1. HfNbSn2S4Se4 (space group P-1): rVV10 (remark: doubtful: the cell and its end members may not have kept one structure) mixing enthalpy with respect to C2/m HfSnS₂Se₂ and C2/m NbSnS₂Se₂ 1.096 meV atom⁻¹